Relaxed structures from a DFT study of an O vacancy holding one H in amorphous In-Ge oxide (In:Ge = 5:1)

They can include metastable forms and reference structures, such as a clean host or a free molecule. Learned potentials proposed many of the starting structures, and made any amorphous part.

A periodic cell (Ge10HIn50O94, charge +1), relaxed in r2SCAN:
155
Lattice="12.8137 0 0 0 12.8137 0 0 0 12.8137" pbc="T T T"
In 9.051 11.072 0.021
O 12.336 5.479 0.142
O 9.588 8.926 0.331
In 3.107 10.993 0.465
In 11.175 0.752 0.71
O 4.482 3.212 0.668
O 4.841 6.533 0.729
O 1.952 6.827 0.774
O 6.325 8.703 0.772
O 8.233 6.393 0.947
O 12.195 2.641 1.099
In 12.578 10.651 1.05
O 0.225 12.725 1.143
In 1.26 4.833 1.224
O 12.796 8.629 1.303
In 4.499 1.256 1.426
O 10.647 11.412 1.413
O 4.378 11.916 1.743
In 8.031 2.265 1.829
In 8.225 8.422 1.825
O 2.435 1.328 1.879
O 9.393 4.011 1.953
O 6.751 4.207 1.967
Ge 5.172 7.872 1.982
O 3.814 9.016 2.05
O 8.212 10.634 2.027
In 6.379 11.492 2.014
In 4.707 4.653 2.137
O 1.783 10.638 2.152
Ge 8.164 5.213 2.271
O 6.444 0.795 2.382
O 9.915 1.358 2.381
In 1.799 8.247 2.384
O 2.705 4.416 2.682
In 11.229 3.25 2.775
O 0.012 4.662 3.017
O 6.604 7.685 3.047
In 1.154 12.695 3.032
O 4.245 6.628 3.135
In 9.863 10.892 3.313
O 4.653 2.412 3.403
In 2.475 2.613 3.613
O 9.275 8.747 3.627
In 3.634 10.668 3.642
O 12.239 11.516 3.624
O 5.737 10.439 3.756
O 8.342 5.876 3.854
O 0.546 1.73 3.967
O 7.653 2.309 4.02
O 0.8 7.263 4.045
Ge 6.017 1.636 4.234
H 9.051 12.381 4.349
Ge 0.022 5.691 4.436
O 2.758 12.411 4.382
O 11.153 6.182 4.577
In 9.414 1.373 4.735
O 10.481 3.156 4.709
O 5.503 4.878 4.726
Ge 4.577 6.387 4.832
O 2.766 9.077 4.754
In 7.457 7.938 4.914
O 5.493 0.132 5.021
In 10.511 8.133 5.196
In 9.554 4.979 5.327
O 10.535 10.36 5.297
Ge 11.973 11.363 5.339
In 6.357 11.124 5.63
O 2.667 2.524 5.734
O 5.465 7.66 5.664
O 3.146 6.251 5.779
In 1.009 8.494 5.804
O 0.606 4.85 5.87
O 11.589 0.163 5.966
In 0.548 1.704 6.025
O 5.909 2.343 5.999
O 8.927 7.056 6.108
O 7.694 9.637 6.136
O 0.515 10.62 6.143
In 3.61 0.248 6.248
Ge 6.129 4.067 6.196
In 2.851 4.391 6.632
O 7.773 4.526 6.559
O 11.966 8.158 6.583
In 3.86 8.731 6.605
O 4.424 10.809 6.558
O 8.907 1.47 6.806
O 1.711 0.331 7.089
O 10.343 4.845 7.334
O 4.965 4.555 7.42
O 12.306 2.466 7.582
O 2.06 8.21 7.571
O 6.961 11.835 7.582
In 10.511 0.509 7.809
In 12.415 4.583 7.93
In 0.894 11.5 8.018
In 6.629 1.03 8.058
In 9.046 3.318 8.073
In 8.724 6.546 8.112
In 8.469 10.163 8.075
O 4.567 0.351 8.228
O 1.928 4.642 8.409
O 9.963 11.467 8.522
O 6.581 6.727 8.645
O 9.579 8.374 8.611
O 4.485 8.865 8.595
In 5.143 10.979 8.6
In 11.66 8.235 8.698
O 7.097 2.852 8.79
O 12.61 6.458 8.757
O 12.261 12.726 9.024
In 1.823 6.734 9.066
O 12.623 10.015 9.151
O 10.079 1.927 9.316
In 6.082 4.679 9.307
O 6.86 9.606 9.31
O 2.48 11.234 9.341
O 8.538 4.963 9.383
Ge 5.876 8.152 9.392
In 0.033 1.822 9.599
O 12.741 3.869 9.992
O 2.103 1.826 10.082
In 3.356 0.21 10.185
O 7.34 0.458 10.222
O 4.659 3.488 10.284
In 11.187 11.349 10.306
In 2.553 3.865 10.428
O 3.076 5.905 10.539
O 5.015 11.649 10.575
In 1.421 9.971 10.67
O 1.274 7.881 10.829
O 9.46 10.147 10.896
O 5.266 7.717 10.963
O 11.203 7.805 10.984
In 8.994 1.644 11.058
O 8.427 7.24 11.161
In 8.86 5.142 11.434
Ge 9.663 8.473 11.434
Ge 6.242 12.611 11.416
O 6.752 4.967 11.485
O 12.354 1.474 11.639
O 9.966 3.507 11.738
O 12.58 10.692 11.772
O 10 12.768 11.892
In 5.817 3.071 11.955
In 12.055 3.663 11.961
In 3.291 7.373 11.982
O 2.967 9.458 12.025
O 5.105 0.983 12.077
O 2.482 12.569 12.076
In 6.586 6.934 12.346
O 1.608 3.515 12.391
In 12.761 7.399 12.408
O 7.631 2.163 12.585
O 7.032 11.737 12.71
In 1.357 1.401 12.784

A periodic cell (Ge10HIn50O94, charge +1), relaxed in HSE06:
155
Lattice="12.8137 0 0 0 12.8137 0 0 0 12.8137" pbc="T T T"
In 9.053 11.085 0.035
O 12.344 5.453 0.12
O 9.545 8.943 0.348
In 3.091 11.016 0.435
In 11.173 0.765 0.736
O 4.496 3.2 0.677
O 4.822 6.534 0.727
O 1.933 6.817 0.756
O 6.291 8.686 0.788
O 8.171 6.444 0.997
In 12.568 10.665 1.034
O 12.167 2.658 1.086
In 1.258 4.82 1.199
O 12.762 8.636 1.242
O 0.217 12.737 1.158
In 4.492 1.248 1.442
O 10.649 11.412 1.435
O 4.377 11.884 1.717
In 7.992 2.285 1.82
In 8.188 8.457 1.846
O 2.44 1.319 1.886
O 9.342 4.052 1.897
O 6.726 4.22 1.988
Ge 5.162 7.849 1.997
O 8.205 10.66 2.035
In 6.377 11.517 2.023
In 4.683 4.65 2.118
O 3.783 8.958 2.103
O 1.769 10.607 2.099
Ge 8.123 5.239 2.28
In 1.738 8.254 2.314
O 6.42 0.801 2.373
O 9.886 1.409 2.352
O 2.69 4.388 2.643
In 11.173 3.366 2.693
O 0.002 4.703 2.997
In 1.185 12.677 3.034
O 4.307 6.573 3.146
O 6.585 7.753 3.082
In 9.86 10.892 3.319
O 4.636 2.396 3.421
In 2.474 2.62 3.626
O 9.257 8.766 3.639
In 3.648 10.598 3.622
O 12.301 11.495 3.63
O 5.747 10.483 3.77
O 8.327 5.881 3.86
O 0.612 1.675 4.001
O 7.633 2.291 4
O 0.803 7.301 4.022
Ge 5.999 1.65 4.266
H 9.137 12.411 4.326
Ge 0.013 5.732 4.417
O 2.783 12.324 4.368
O 11.143 6.219 4.537
O 10.464 3.225 4.62
In 9.433 1.432 4.668
O 5.531 4.868 4.764
Ge 4.613 6.367 4.848
O 2.808 9.087 4.842
In 7.46 7.963 4.93
O 5.502 0.141 5.052
In 10.52 8.146 5.186
In 9.561 5.009 5.318
O 10.574 10.353 5.268
Ge 12.02 11.338 5.332
In 6.372 11.143 5.643
O 2.632 2.587 5.736
O 5.48 7.646 5.686
O 3.17 6.229 5.763
In 1.044 8.463 5.825
O 0.583 4.94 5.87
O 11.684 0.108 6.019
In 0.611 1.669 6.047
O 5.925 2.351 6.004
O 8.934 7.077 6.101
In 3.624 0.085 6.248
Ge 6.146 4.063 6.225
O 7.698 9.663 6.152
O 0.526 10.574 6.169
O 7.789 4.538 6.553
O 11.981 8.147 6.563
In 3.885 8.718 6.639
O 4.47 10.801 6.6
O 9.039 1.511 6.723
In 2.854 4.41 6.651
O 1.757 0.277 7.083
O 10.342 4.835 7.318
O 4.983 4.559 7.441
O 12.364 2.467 7.573
O 2.094 8.149 7.585
O 6.97 11.861 7.603
In 10.522 0.498 7.79
In 12.409 4.58 7.912
In 9.045 3.296 8.027
In 0.853 11.494 8.022
In 6.55 1.018 8.142
In 8.715 6.533 8.085
In 8.485 10.154 8.081
O 4.543 0.305 8.251
O 1.934 4.644 8.423
O 9.95 11.475 8.532
O 9.577 8.353 8.589
O 4.524 8.887 8.609
In 5.208 10.969 8.63
O 7.085 2.852 8.71
O 6.59 6.734 8.662
In 11.648 8.22 8.668
O 12.591 6.449 8.758
O 12.252 12.732 9.033
In 1.797 6.709 9.086
O 12.586 9.998 9.15
O 10.017 1.898 9.29
In 6.107 4.673 9.305
O 8.51 4.949 9.343
O 6.887 9.599 9.325
Ge 5.895 8.152 9.412
O 2.404 11.222 9.369
In 0.06 1.825 9.592
O 2.128 1.837 10.022
O 12.696 3.856 9.967
In 3.306 0.174 10.158
O 7.298 0.495 10.252
O 4.691 3.503 10.299
In 11.181 11.339 10.296
In 2.591 3.853 10.427
O 3.042 5.9 10.568
O 5.004 11.668 10.584
In 1.381 9.945 10.675
O 1.255 7.872 10.829
O 9.479 10.145 10.921
O 5.274 7.711 10.973
O 11.187 7.806 11.004
In 9.001 1.643 11.063
O 8.44 7.227 11.193
In 8.854 5.133 11.375
Ge 6.223 12.618 11.446
O 6.764 4.969 11.489
Ge 9.66 8.474 11.466
O 12.377 1.484 11.633
O 9.966 3.521 11.698
O 12.576 10.727 11.763
In 12.051 3.651 11.931
O 9.993 12.79 11.93
In 5.821 3.071 11.971
In 3.285 7.373 11.984
O 2.928 9.45 12.042
O 5.12 0.986 12.128
O 2.486 12.604 12.076
O 1.618 3.499 12.374
In 6.581 6.926 12.363
In 12.744 7.369 12.388
O 7.64 2.192 12.578
O 7.036 11.729 12.707
In 1.348 1.404 12.805

A periodic cell (Ge10HIn50O94, net moment 1 μB), relaxed in r2SCAN:
155
Lattice="12.8137 0 0 0 12.8137 0 0 0 12.8137" pbc="T T T"
In 9.074 11.032 0.064
O 12.286 5.525 0.156
O 9.671 8.862 0.368
In 3.147 10.941 0.446
O 4.444 3.236 0.575
O 4.828 6.525 0.623
O 6.401 8.609 0.671
In 11.146 0.735 0.815
O 1.932 6.885 0.8
O 8.23 6.325 0.858
O 12.098 2.64 1.14
In 1.204 4.901 1.218
In 12.552 10.655 1.225
O 0.191 12.737 1.236
In 4.452 1.306 1.417
O -0.001 8.632 1.416
O 10.579 11.405 1.622
O 4.359 11.968 1.713
In 7.959 2.247 1.813
In 8.252 8.304 1.805
O 2.406 1.414 1.91
O 9.343 3.95 1.867
O 6.702 4.202 1.931
Ge 5.198 7.878 1.88
O 3.905 9.081 1.884
O 8.073 10.497 1.891
In 4.657 4.7 2.025
In 6.352 11.571 1.992
O 1.842 10.663 2.11
Ge 8.14 5.174 2.206
O 6.393 0.853 2.337
O 9.819 1.311 2.471
In 1.861 8.263 2.495
O 2.675 4.418 2.558
In 11.169 3.34 2.776
O 4.25 6.676 3.001
O 6.586 7.734 3.023
O 12.797 4.674 3.065
In 1.308 12.712 3.054
O 4.623 2.515 3.372
In 9.434 10.888 3.378
In 3.679 10.619 3.602
In 2.435 2.736 3.671
O 8.428 5.92 3.723
O 9.164 8.755 3.673
O 5.787 10.52 3.748
O 12.67 11.326 3.775
O 7.616 2.361 4.009
O 0.59 1.661 4.09
O 0.73 7.224 4.098
Ge 5.956 1.783 4.286
H 8.327 12.174 4.302
O 2.767 8.899 4.436
O 2.889 12.378 4.389
Ge 12.794 5.672 4.513
In 9.382 1.425 4.655
O 10.416 3.252 4.675
O 5.74 5.178 4.699
O 11.139 6.258 4.701
Ge 4.482 6.454 4.733
In 7.294 7.982 4.951
Ge 11.574 11.872 4.975
O 5.547 0.263 5.085
O 3.01 5.731 5.179
In 10.453 8.226 5.221
O 10.432 10.56 5.213
In 9.503 5.051 5.31
O 5.219 7.773 5.64
In 6.521 11.272 5.566
O 2.684 2.599 5.763
In 1.022 8.369 5.849
O 0.505 4.786 5.937
O 5.821 2.551 5.951
O 8.84 7.096 6.071
In 0.744 1.695 6.156
Ge 6.117 4.252 6.155
O 7.691 9.661 6.153
In 3.679 0.119 6.28
O 4.599 10.903 6.515
O 12.173 12.564 6.453
O 7.784 4.57 6.583
O 11.914 8.544 6.57
In 3.645 9.011 6.615
O 1.761 10.133 6.635
O 9.125 1.441 6.723
In 2.842 4.463 6.725
O 1.898 0.382 7.27
O 10.315 4.862 7.327
O 2.333 7.445 7.26
O 4.963 4.721 7.406
O 12.278 2.374 7.604
O 7.046 11.892 7.592
In 10.65 0.513 7.856
In 12.356 4.539 7.933
In 0.883 11.471 7.919
In 9.056 3.304 8.036
In 8.708 6.553 8.085
In 8.496 10.196 8.085
In 6.609 1.01 8.213
O 4.605 0.32 8.32
O 1.884 4.514 8.498
O 12.601 6.496 8.587
O 6.574 6.768 8.586
O 9.57 8.381 8.574
O 4.422 8.975 8.576
In 5.229 11.004 8.605
O 9.958 11.515 8.606
O 7.107 2.866 8.725
In 11.641 8.263 8.7
In 1.788 6.644 9.102
O 12.589 10.026 9.185
O 12.321 12.715 9.164
O 10.015 1.909 9.313
In 6.117 4.707 9.268
Ge 5.809 8.178 9.304
O 6.852 9.601 9.268
O 8.512 4.967 9.362
O 2.39 11.265 9.418
In 0.063 1.828 9.661
O 12.564 3.865 9.977
In 3.314 0.154 10.215
O 2.105 1.823 10.216
O 4.703 3.477 10.221
O 7.333 0.474 10.254
In 11.21 11.34 10.366
In 2.625 3.829 10.503
O 3.029 5.867 10.608
O 5.029 11.612 10.613
In 1.361 9.994 10.704
O 1.237 7.873 10.817
O 5.219 7.68 10.863
O 9.459 10.129 10.943
O 11.216 7.78 10.977
In 9.027 1.625 11.093
O 8.45 7.238 11.126
O 6.757 4.95 11.435
In 8.87 5.144 11.416
Ge 6.224 12.614 11.438
Ge 9.689 8.451 11.46
O 12.326 1.486 11.694
O 9.949 3.505 11.748
In 5.83 3.056 11.912
O 2.982 9.459 11.946
O 12.52 10.62 11.9
In 12.03 3.674 11.99
In 3.263 7.39 11.981
O 10.001 12.755 11.99
O 5.082 0.995 12.06
O 2.477 12.57 12.141
In 6.57 6.919 12.229
O 1.522 3.535 12.401
In 12.756 7.474 12.474
O 7.625 2.155 12.566
O 7.06 11.785 12.717
In 1.329 1.391 12.81

A periodic cell (Ge10HIn50O94, net moment 1 μB), relaxed in HSE06:
155
Lattice="12.8137 0 0 0 12.8137 0 0 0 12.8137" pbc="T T T"
In 1.324 1.379 0.024
O 12.32 5.492 0.149
In 9.087 11.04 0.067
O 9.652 8.864 0.389
In 3.135 10.954 0.42
O 4.462 3.22 0.597
O 4.824 6.523 0.622
O 6.387 8.593 0.678
O 1.936 6.88 0.816
In 11.134 0.731 0.868
O 8.177 6.353 0.907
O 12.049 2.639 1.133
In 1.233 4.892 1.208
In 12.552 10.66 1.198
O 0.183 12.742 1.255
In 4.463 1.284 1.426
O 0.002 8.641 1.377
O 10.59 11.396 1.633
O 4.373 11.929 1.682
In 7.924 2.242 1.814
O 9.287 3.965 1.839
In 8.229 8.322 1.818
O 2.421 1.383 1.912
Ge 5.196 7.866 1.883
O 3.897 9.054 1.893
O 8.082 10.509 1.881
O 6.672 4.2 1.969
In 4.64 4.704 2.01
In 6.365 11.575 1.976
O 1.835 10.65 2.069
Ge 8.095 5.183 2.221
O 6.397 0.832 2.274
O 9.775 1.31 2.465
In 1.835 8.284 2.486
O 2.675 4.388 2.564
In 11.13 3.463 2.702
O 12.79 4.718 3.047
O 4.28 6.65 3
O 6.568 7.781 3.045
In 1.338 12.675 3.059
O 4.615 2.452 3.393
In 9.429 10.891 3.377
In 3.718 10.573 3.569
In 2.449 2.705 3.673
O 8.396 5.907 3.737
O 9.142 8.765 3.683
O 5.811 10.563 3.752
O 12.708 11.315 3.791
O 7.59 2.305 4.012
O 0.654 1.601 4.113
O 0.704 7.265 4.093
H 8.323 12.134 4.311
Ge 5.935 1.795 4.354
O 2.769 8.898 4.427
O 2.936 12.318 4.361
Ge 12.77 5.713 4.497
In 9.419 1.476 4.612
O 10.403 3.313 4.594
O 11.11 6.283 4.65
O 5.705 5.179 4.726
Ge 4.49 6.478 4.733
In 7.299 8.016 4.959
Ge 11.602 11.857 4.971
O 5.561 0.272 5.147
O 3.002 5.841 5.23
In 10.455 8.235 5.209
O 10.466 10.541 5.177
In 9.5 5.075 5.306
O 5.228 7.793 5.635
In 6.551 11.287 5.572
O 2.632 2.695 5.759
In 1.039 8.379 5.849
O 0.47 4.875 5.94
O 5.795 2.59 5.966
O 8.84 7.116 6.067
In 0.78 1.69 6.165
Ge 6.106 4.278 6.18
O 7.7 9.678 6.173
In 3.68 12.792 6.275
O 4.643 10.858 6.532
O 12.162 12.539 6.461
O 7.779 4.59 6.567
O 11.924 8.505 6.555
In 3.649 8.996 6.64
O 1.779 10.141 6.633
O 9.229 1.463 6.659
In 2.827 4.52 6.718
O 1.915 0.337 7.22
O 10.306 4.838 7.312
O 2.301 7.497 7.321
O 4.959 4.748 7.425
O 12.327 2.376 7.603
O 7.052 11.905 7.616
In 10.651 0.504 7.859
In 12.346 4.535 7.93
In 0.87 11.459 7.913
In 9.036 3.285 7.996
In 8.691 6.548 8.064
In 8.506 10.184 8.096
O 4.584 0.267 8.324
In 6.551 0.996 8.275
O 1.896 4.543 8.498
O 7.075 2.867 8.635
O 12.571 6.476 8.633
O 6.579 6.77 8.606
O 9.57 8.36 8.564
O 4.457 8.982 8.585
In 5.279 10.987 8.617
O 9.952 11.509 8.613
In 11.632 8.248 8.676
In 1.757 6.633 9.129
O 12.573 10.005 9.171
O 12.311 12.717 9.158
O 9.945 1.888 9.287
In 6.126 4.698 9.268
O 8.485 4.955 9.323
Ge 5.823 8.174 9.325
O 6.874 9.588 9.286
O 2.327 11.266 9.44
In 0.104 1.817 9.654
O 12.566 3.841 9.961
O 2.148 1.833 10.129
In 3.292 0.13 10.199
O 4.723 3.5 10.248
O 7.311 0.512 10.278
In 11.221 11.319 10.344
In 2.642 3.824 10.492
O 2.982 5.863 10.644
O 5.03 11.631 10.606
In 1.339 9.968 10.703
O 1.226 7.869 10.833
O 5.229 7.667 10.874
O 11.224 7.783 11.01
O 9.493 10.12 10.971
In 9.043 1.63 11.108
O 8.477 7.219 11.161
O 6.773 4.951 11.436
In 8.867 5.127 11.358
Ge 9.703 8.443 11.495
Ge 6.22 12.617 11.453
O 12.37 1.494 11.683
O 9.973 3.524 11.706
In 5.835 3.059 11.933
O 2.965 9.455 11.949
O 12.529 10.655 11.881
In 12.05 3.655 11.969
In 3.261 7.391 11.993
O 9.997 12.788 12.038
O 5.106 0.998 12.09
O 2.493 12.6 12.138
In 6.577 6.909 12.242
O 1.544 3.509 12.403
In 12.76 7.442 12.479
O 7.645 2.204 12.559
O 7.072 11.761 12.692

A periodic cell (Ge10HIn50O94, charge -1), relaxed in r2SCAN:
155
Lattice="12.8137 0 0 0 12.8137 0 0 0 12.8137" pbc="T T T"
In 9.074 11.098 0.046
O 12.297 5.496 0.106
O 9.564 8.945 0.386
In 3.094 11.009 0.441
In 11.246 0.789 0.538
O 4.463 3.208 0.625
O 4.836 6.571 0.728
O 1.922 6.782 0.748
O 6.32 8.777 0.853
O 8.195 6.47 1.03
O 12.306 2.742 1.076
In 12.562 10.674 1.111
O 0.274 12.765 1.08
In 1.175 4.773 1.218
O 12.808 8.638 1.312
In 4.531 1.245 1.399
O 10.679 11.547 1.366
O 4.391 11.912 1.704
In 7.998 2.299 1.781
O 2.472 1.351 1.851
O 9.339 4.081 1.915
O 6.705 4.227 1.929
In 8.205 8.524 1.94
O 9.907 1.424 2.024
Ge 5.143 7.887 2.017
O 3.754 8.993 2.013
In 6.386 11.446 2.046
In 4.661 4.667 2.082
O 1.785 10.668 2.123
O 8.306 10.748 2.093
O 6.448 0.785 2.342
Ge 8.092 5.25 2.311
In 1.794 8.186 2.377
O 2.667 4.392 2.635
In 11.159 3.256 2.688
O 12.757 4.68 3.006
In 1.193 12.739 2.981
O 4.131 6.618 3.117
O 6.524 7.579 3.072
In 9.788 11.741 3.339
O 4.671 2.423 3.375
In 2.511 2.613 3.619
In 3.599 10.65 3.626
O 12.326 11.592 3.587
O 5.655 10.339 3.706
O 9 8.57 3.804
O 0.59 1.74 3.969
O 7.66 2.282 3.988
O 8.194 5.747 3.955
O 0.777 7.248 4.035
Ge 6.021 1.614 4.214
Ge 12.771 5.693 4.43
O 2.729 12.383 4.379
O 10.43 3.177 4.634
O 11.104 6.231 4.553
H 7.927 11.799 4.572
O 5.426 4.845 4.72
In 9.43 1.325 4.769
Ge 4.468 6.344 4.808
O 2.777 9.039 4.759
O 5.425 0.136 4.974
In 7.388 7.818 4.989
O 10.509 10.416 5.107
In 10.452 8.208 5.171
In 9.56 4.982 5.346
Ge 12.007 11.302 5.275
In 6.556 11.132 5.499
O 2.687 2.509 5.734
O 3.025 6.145 5.715
O 5.376 7.558 5.69
In 1.021 8.422 5.813
O 0.532 4.862 5.867
In 0.612 1.62 6.023
O 5.952 2.333 5.997
O 11.802 0.024 6.14
O 0.54 10.535 6.096
In 3.664 0.144 6.235
Ge 6.122 4.067 6.173
O 8.954 7.006 6.158
O 7.427 9.414 6.391
O 4.511 10.844 6.52
O 7.748 4.526 6.604
O 11.927 8.191 6.557
In 3.912 8.81 6.592
In 2.875 4.337 6.66
O 8.886 1.467 6.854
O 1.795 0.297 7.128
O 10.352 4.798 7.344
O 4.974 4.536 7.426
O 12.362 2.45 7.547
O 2.122 8.187 7.552
O 7.019 11.837 7.579
In 10.511 0.463 7.803
In 12.419 4.575 7.889
In 6.688 1.035 8.017
In 0.829 11.488 7.965
In 9.054 3.313 8.098
In 8.699 6.558 8.136
In 8.446 10.128 8.104
O 4.616 0.349 8.229
O 1.936 4.641 8.414
O 9.97 11.418 8.509
O 4.529 8.922 8.594
In 5.265 11.003 8.556
O 12.628 6.466 8.71
O 6.569 6.751 8.685
In 11.642 8.224 8.68
O 9.575 8.36 8.662
O 7.13 2.825 8.879
In 1.835 6.741 9.055
O 12.597 10 9.145
O 12.259 12.713 9.056
O 10.115 1.911 9.304
In 6.115 4.691 9.302
O 2.402 11.231 9.32
O 8.53 4.972 9.403
Ge 5.883 8.19 9.434
O 6.894 9.622 9.439
In 0.046 1.822 9.557
O 12.716 3.87 9.944
In 3.341 0.177 10.102
O 2.116 1.833 10.058
O 7.347 0.402 10.212
O 4.669 3.507 10.25
In 11.169 11.335 10.32
In 2.58 3.877 10.405
O 3.102 5.927 10.519
O 5.004 11.63 10.553
In 1.391 9.978 10.667
O 1.268 7.879 10.814
O 9.463 10.13 10.931
In 8.968 1.627 11.013
O 5.272 7.753 11.007
O 11.199 7.801 11.016
O 8.439 7.229 11.216
Ge 6.237 12.575 11.406
O 6.728 5.008 11.509
In 8.83 5.119 11.469
Ge 9.669 8.47 11.497
O 12.389 1.51 11.611
O 9.972 3.497 11.703
O 12.564 10.67 11.804
O 10.015 12.743 11.769
In 5.808 3.075 11.92
In 12.055 3.692 11.908
In 3.287 7.378 11.988
O 2.946 9.46 12.012
O 2.51 12.588 12.03
O 5.133 0.978 12.065
O 1.631 3.545 12.331
In 6.607 6.994 12.4
In 12.771 7.415 12.414
O 7.628 2.222 12.524
In 1.419 1.435 12.744
O 7.038 11.721 12.711

A periodic cell (Ge10HIn50O94, charge -1), relaxed in HSE06:
155
Lattice="12.8137 0 0 0 12.8137 0 0 0 12.8137" pbc="T T T"
O 12.307 5.477 0.077
In 9.074 11.106 0.063
O 9.518 8.961 0.408
In 3.074 11.048 0.403
In 11.255 0.795 0.54
O 4.482 3.194 0.634
O 4.816 6.566 0.726
O 1.899 6.777 0.732
O 6.283 8.753 0.867
O 12.343 2.784 1.065
O 8.135 6.519 1.081
In 12.552 10.692 1.098
O 0.271 12.78 1.099
In 1.161 4.75 1.196
O 12.769 8.65 1.26
In 4.53 1.239 1.415
O 10.676 11.558 1.382
O 4.393 11.89 1.666
In 7.987 2.321 1.778
O 2.483 1.341 1.865
O 9.305 4.132 1.873
O 9.921 1.517 1.953
O 6.688 4.238 1.951
Ge 5.131 7.857 2.03
In 8.164 8.553 1.966
In 4.643 4.66 2.062
O 3.724 8.929 2.079
O 1.778 10.642 2.068
O 8.294 10.77 2.104
In 6.381 11.476 2.055
O 6.435 0.792 2.337
Ge 8.062 5.274 2.321
In 1.729 8.198 2.312
In 11.123 3.341 2.608
O 2.653 4.357 2.589
O 12.745 4.723 2.989
In 1.226 12.722 2.988
O 4.197 6.546 3.129
O 6.502 7.647 3.113
O 4.667 2.407 3.397
In 9.783 11.725 3.361
In 2.52 2.622 3.634
In 3.606 10.582 3.605
O 12.392 11.562 3.595
O 5.661 10.389 3.714
O 8.985 8.587 3.818
O 0.654 1.694 3.999
O 7.661 2.255 3.97
O 8.188 5.757 3.96
O 0.776 7.287 4.018
Ge 6.021 1.619 4.236
Ge 12.757 5.735 4.411
O 2.759 12.306 4.36
O 11.088 6.263 4.512
O 10.415 3.216 4.55
H 7.948 11.815 4.626
In 9.471 1.346 4.712
O 5.466 4.826 4.76
Ge 4.508 6.311 4.825
O 2.802 9.054 4.839
O 5.434 0.143 5.002
In 7.391 7.836 5.01
O 10.542 10.412 5.074
In 10.453 8.214 5.156
In 9.57 4.995 5.327
Ge 12.035 11.296 5.268
In 6.566 11.146 5.514
O 2.665 2.558 5.742
O 3.053 6.097 5.697
O 5.385 7.538 5.711
In 1.04 8.413 5.828
O 0.494 4.943 5.864
In 0.656 1.604 6.04
O 5.984 2.329 6.004
O 0.525 10.51 6.13
In 3.671 0.028 6.224
Ge 6.151 4.051 6.199
O 8.959 7.016 6.153
O 11.829 12.81 6.154
O 7.432 9.433 6.407
O 11.932 8.182 6.535
O 7.771 4.53 6.598
In 3.93 8.789 6.621
O 4.55 10.82 6.558
In 2.91 4.337 6.7
O 9.004 1.494 6.78
O 1.818 0.242 7.098
O 10.352 4.779 7.319
O 5.002 4.522 7.447
O 12.415 2.457 7.54
O 2.143 8.127 7.554
O 7.021 11.859 7.608
In 10.507 0.447 7.794
In 12.411 4.579 7.867
In 0.794 11.491 7.973
In 6.614 1.023 8.075
In 9.058 3.288 8.053
In 8.691 6.545 8.113
In 8.45 10.117 8.115
O 4.588 0.314 8.236
O 1.943 4.645 8.429
O 9.955 11.417 8.521
In 11.63 8.22 8.648
O 9.572 8.339 8.645
O 4.548 8.926 8.611
In 5.299 10.99 8.581
O 12.606 6.463 8.714
O 6.576 6.751 8.707
O 7.124 2.825 8.804
In 1.807 6.724 9.071
O 12.563 9.991 9.146
O 12.243 12.724 9.059
O 10.06 1.885 9.288
In 6.144 4.682 9.305
O 2.337 11.229 9.347
O 8.513 4.958 9.367
O 6.902 9.612 9.446
Ge 5.888 8.183 9.452
In 0.064 1.828 9.551
O 12.659 3.858 9.916
O 2.136 1.849 9.975
In 3.3 0.16 10.078
O 7.313 0.441 10.238
O 4.702 3.523 10.269
In 11.156 11.335 10.319
In 2.619 3.869 10.402
O 3.068 5.929 10.541
O 4.995 11.654 10.556
In 1.351 9.96 10.672
O 1.251 7.879 10.814
In 8.975 1.622 11.023
O 5.276 7.743 11.018
O 11.183 7.806 11.045
O 9.475 10.124 10.958
O 8.452 7.215 11.252
In 8.832 5.113 11.415
Ge 6.224 12.583 11.43
O 6.748 5.005 11.514
Ge 9.663 8.47 11.534
O 12.402 1.519 11.614
O 9.972 3.509 11.678
O 12.561 10.714 11.797
O 10.016 12.747 11.783
In 5.819 3.073 11.938
In 12.051 3.687 11.878
In 3.277 7.382 11.99
O 2.908 9.461 12.031
O 2.512 12.644 12.026
O 5.152 0.983 12.107
O 1.653 3.534 12.302
In 6.602 6.984 12.416
In 12.758 7.392 12.397
O 7.64 2.241 12.523
O 7.044 11.715 12.707
In 1.409 1.456 12.781
